Simulation summary

Q: What does GGA-PBEsol give for orthorhombic ZrGe (zirconium monogermanide) (Cmcm, no. 63)?
A: The formation energy per atom is -0.90 eV atom⁻¹.

Task: estimate the PET-OMat-S (machine-learned potential) result for MgCdZnSe2S (C2).
Answer: v$_{t}$ (polycrystal) 2.133 km s⁻¹ and elastic Debye temperature θ$_{D}$ 242.1 K

Q: What does r²SCAN give for the (010) surface plane of monoclinic AlZn$_{2}$Ba$_{2}$ (C2/m, no. 12) (9.9 Å thick film)?
A: The near-Fermi-level density of states (DOS, window half-width ≈ 0.2 eV) is 0.604 states/eV per atom.

Task: estimate the rev-vdW-DF2 result for a two-dimensional crystal of monoclinic SnZrS$_{4}$ (C2/m, no. 12) (1 layer thick).
Answer: ionization potential 6.80 eV

Task: estimate the HSE06 result for the (11-20) surface of Zn4SSe3 (P3m1) (3.9 Å film).
Answer: surface energy per unit area 0.26 J m⁻²

Q: What does PET-OMat-S (machine-learned potential) give for Bi6Te3S5 (Cm) (remark: doubtful: it includes the strain energy of another functional's geometry)?
A: The formation energy per atom is -0.20 eV atom⁻¹.

Q: What does GGA-PBEsol give for the (10$\bar{1}$0) surface plane of trigonal Mo$_{4}$W$_{3}$Nb$_{2}$ (P$\bar{3}$m1, no. 164) (7.7 Å thick film)?
A: The near-Fermi-level density of states (DOS, window half-width ≈ 0.2 eV) is 0.847 states/eV per atom.

Q: What does GGA-PBEsol give for a neutral H interstitial in CsKSiH6 (F-43m) (72-atom cell) (remark: doubtful: the moment doesn't fit the electron count, so bands are partly filled on this k-mesh)?
A: The calculated widest band gap in the vicinity of the Fermi level is 1.731 eV and the calculated highest occupied to lowest unoccupied eigenvalue gap is 0.000 eV.

Task: estimate the MACE-MPA-0 (machine-learned potential) result for the (100) surface plane of tetragonal AuSrP (I$\bar{4}$m2, no. 119) (4.3 Å thick film).
Answer: surface energy per unit area 0.70 J m⁻²

Q: What does r²SCAN give for Sn substituting for Bi (site 2 of 2) in MgFeBi2O6 (R3) (1 in 8) (remark: doubtful: the cells may differ in a second way, such as a distortion that only some of them made, so their differences needn't come from the stated change)?
A: The substitutional energy is -1.84 eV.

Task: estimate the PET-OMat-S (machine-learned potential) result for a two-dimensional crystal of monoclinic NiMnS$_{4}$ (C2/m, no. 12) (1 layer thick) (remark: doubtful: it includes the strain energy of another functional's geometry).
Answer: formation energy per atom -0.39 eV atom⁻¹

Task: estimate the GGA-PBEsol result for the (110) surface plane of monoclinic In$_{4}$Eu (C2/m, no. 12) (8.8 Å thick film).
Answer: mean nearest-neighbour distance 2.998 Å, film thickness t from the outermost nuclear positions 8.169 Å and minimum interatomic distance 2.846 Å

Task: estimate the HSE06 result for a neutral As vacancy ($\mathrm{V_{As}}$) (site 1 of 2) in monoclinic Ga$_{6}$P$_{3}$As$_{2}$Sb (Cm, no. 8) (36-atom host supercell).
Answer: calculated highest occupied to lowest unoccupied eigenvalue gap 0.000 eV

Q: What does rev-vdW-DF2 give for orthorhombic Sn$_{4}$Te$_{3}$S (Cmc2$_{1}$, no. 36)?
A: The average volume per atom is 30.6 Å³/atom.

Q: What does MACE-MPA-0+D3(BJ) (machine-learned potential) give for a neutral In vacancy ($\mathrm{V_{In}}$) (site 1 of 2) in monoclinic Al$_{4}$In$_{3}$ScN$_{8}$ (C2, no. 5) (32-atom cell, μ$_{i}$ = μ$_{i}$(pure element)) (remark: doubtful: the cell, or its vacuum, may be too small for this result)?
A: The defect formation energy is 4.76 eV.

Task: estimate the HSE06 result for Cl substituting for Se ($\mathrm{Cl_{Se}}$) (next to 3 Cd and 1 Zn) in monoclinic Zn$_{3}$Cd$_{2}$Se$_{2}$Te$_{3}$ (Cm, no. 8) (25% Cl doping).
Answer: calculated widest band gap in the vicinity of the Fermi level 1.496 eV and calculated highest occupied to lowest unoccupied eigenvalue gap 0.000 eV